First-principles data

Compound, Symmetry, Functional, Remark, Result
tetragonal Ba₂CaWO₆ (101)/hexagonal WSe₂ (0001) interface, -, r²SCAN+rVV10, -, ideal work of separation 0.407 J/m^2; smallest cross-interface atomic separation 3.01 Å; interface dipole barrier -0.755 eV
cubic NiAl (111)/InSe (0001) (P6₃/mmc) contact, -, r²SCAN+rVV10 with HSE06 band edges, this method failed a lab check: a barrier's change between two metals on one substrate, Schottky barrier Φn -0.183 eV; Schottky barrier Φp 1.30 eV
CaRhIn4, Pmma, r2SCAN, -, bulk elastic modulus 68 GPa
orthorhombic Si₂N₂O (110)/tetragonal GeO₂ (100) interface, -, r²SCAN+rVV10, -, ideal work of separation 1.30 J/m^2; smallest cross-interface atomic separation 1.70 Å; interface dipole barrier 0.238 eV
fcc Rh (100)/cubic ZnGa₂O₄ (100) interface, -, r²SCAN+rVV10, -, smallest cross-interface atomic separation 1.99 Å
P63/mmc Hf(10-10) on P4/nmm HfSiS(001), -, r²SCAN+rVV10, -, ideal work of separation 2.48 J/m^2; smallest cross-interface atomic separation 2.48 Å; work function of the film minus that of the substrate -0.695 eV
CdI2 on CdPSe3, -, r²SCAN+rVV10 with HSE06 band edges, -, CBM of the top layer relative to the bottom layer 0.301 eV
"F-43m GaAs(110) on Fm-3m RbF(100), fit 2", -, r²SCAN+rVV10 with HSE06 band edges, -, VBM of the film relative to the substrate 2.28 eV; CBM of the film relative to the substrate -4.16 eV
D8m V₅Si₃ (100)/α-W (110) interface, -, r²SCAN+rVV10, -, ideal work of separation 5.04 J/m^2; smallest cross-interface atomic separation 2.39 Å; work function of the film minus that of the substrate -1.19 eV
film of NiAl (110) on K2NiF4-structured Sr₂TiO₄ (001), -, r²SCAN+rVV10, this method failed a lab check: a work of adhesion's change between two substrates, ideal work of separation 1.16 J/m^2; Wad (capped at 2γ_metal) 1.16 J/m^2; contact angle (CA) 115 degrees
α-Ta (110)/orthorhombic Sb₂Se₃ (100) contact, -, r²SCAN+rVV10 with HSE06 band edges, this method failed a lab check: a barrier's change between two metals on one substrate, Schottky barrier Φn 0.652 eV; Schottky barrier Φp 0.689 eV
"tetragonal Cu₂ZnGeS₄ (103) grown on tetragonal Zr₃GeO₈ (103), coincidence cell 2", -, r²SCAN+rVV10 with HSE06 band edges, -, VBM of the film relative to the substrate 2.90 eV; CBM of the film relative to the substrate -1.15 eV